Calculated properties

compound & space group & method & result \\
\hline
Hf$_2$TiAl$_3$C$_2$ & P3m1 & DFT (PBEsol) & calculated density 7.208 g/cm3; average nearest-neighbor distance ⟨d$_{NN}$⟩ 2.321 Å; a-axis lattice constant 3.075 Å; unit-cell edge length c 14.34 Å; average of the 3 shortest interatomic distances from the Al site 2.067 Å \\
NpAs2 & Cmce & DFT (PBEsol) & calculated density 10.52 g/cm3; average nearest-neighbor distance ⟨d$_{NN}$⟩ 2.726 Å; a-axis lattice constant 5.596 Å; lattice parameter b 5.541 Å; unit-cell edge length c 15.76 Å; mean first-shell distance at the As site 3.004 Å \\
Zr$_2$TiPd$_2$Si$_3$ & Cmc2$_1$ & DFT (r2SCAN) & calculated density 6.744 g/cm3; average nearest-neighbor distance ⟨d$_{NN}$⟩ 2.501 Å; a-axis lattice constant 3.849 Å; lattice parameter b 10.39 Å; unit-cell edge length c 12.99 Å; average of the 4 shortest interatomic distances from the Pd site 2.443 Å \\
W$_4$IrPtNi$_2$Al$_8$ & Fmm2 & DFT (r2SCAN) & calculated density 10.62 g/cm3; average nearest-neighbor distance ⟨d$_{NN}$⟩ 2.559 Å; a-axis lattice constant 5.526 Å; lattice parameter b 8.839 Å; unit-cell edge length c 18.64 Å; mean first-shell distance at the W site 2.849 Å \\
Hf$_6$Ga$_2$B & P4/mmm & DFT (r2SCAN) & calculated density 11.82 g/cm3; average nearest-neighbor distance ⟨d$_{NN}$⟩ 2.609 Å; a-axis lattice constant 4.466 Å; unit-cell edge length c 8.601 Å; average of the 6 shortest interatomic distances from the B site 2.250 Å \\
Mo$_2$Cu$_3$Ni$_3$ & P-6m2 & DFT (r2SCAN) & calculated density 9.552 g/cm3; average nearest-neighbor distance ⟨d$_{NN}$⟩ 2.541 Å; a-axis lattice constant 5.176 Å; unit-cell edge length c 4.185 Å; average of the 12 shortest interatomic distances from the Cu site 2.582 Å \\
InBiSe$_2$ & P4/mmm & DFT (r2SCAN) & calculated density 7.325 g/cm3; average nearest-neighbor distance ⟨d$_{NN}$⟩ 2.989 Å; a-axis lattice constant 4.274 Å; unit-cell edge length c 5.979 Å; average of the 6 shortest interatomic distances from the Bi site 3.011 Å \\
BaRa$_2$Ga$_3$Si$_3$H$_3$ & R3 & DFT (r2SCAN) & calculated density 5.659 g/cm3; average nearest-neighbor distance ⟨d$_{NN}$⟩ 2.143 Å; a-axis lattice constant 7.456 Å; unit-cell edge length c 16.20 Å; mean first-shell distance at the Ga site 1.729 Å \\